DFT results

GGA-PBEsol run on CoPd3Ni (Cm), on the lattice of Pd3RhNi finished: calculated electronic band gap = 0.0 eV
WC run on AgHF2 (P6_3/mmc) finished: electron band mass = 0.58 m_0
GGA-PBEsol run on europium silver silicide (EuAg2Si2) (I4/mmm), (110) plane strained biaxially by +1.6%, remaining dimensions unchanged finished: average nearest-neighbor distance = 2.612 angstrom, minimum distance from Eu to its nearest neighbors = 3.196 angstrom, longest Eu bond length in the first coordination shell = 3.409 angstrom
GGA-PBEsol run on Ba5SrLa2In8 (I4/mmm) finished: formation enthalpy = -0.5 eV per atom
HSE12 run on PbBeZn2Te4 (P3m1) finished: calculated electronic band gap = 1.1 eV
LDA (VWN) run on GdSn3 (P4/mmm), -1.5% uniaxial strain along [110] finished: magnetization M = 0.0 μB per atom
r²SCAN run on intermetallic Ag5Al2 (I4/mmm), P = 2.5 GPa finished: atomic volume = 16 A^3/atom
rVV10 run on C10H2CuF12O4 (P-1), at 1 GPa (remark: without LO-TO splitting) finished: highest optical phonon frequency at Γ = 3204 cm⁻¹
HSE06 run on hafnium nickel arsenide (Hf4NiAs) (P4/mcc) finished: formation enthalpy = -0.6 eV per atom
GW (G₀W₀@PBE) run on fcc Ru finished: density of electronic states g(E) within roughly 0.2 eV on either side of the Fermi level = 1.039 states/eV per atom, mean Fermi velocity ⟨v_F⟩ = 6.725 10⁵ m/s
GGA-PBEsol run on titanium iridium silicide (TiIrSi) (Pnma), P = 10 GPa finished: reflectance at 589 nm = 51.44 %, optical constant n at 589 nm = 3.666, optical extinction coefficient at a wavelength of 589 nm = 2.903, optical constant n at 193 nm = 1.978, optical extinction coefficient at a wavelength of 193 nm = 2.207
rev-vdW-DF2 run on Pt2S2SeTe (P1), P1 order with 58% unlike pairs finished: formation enthalpy = -0.4 eV per atom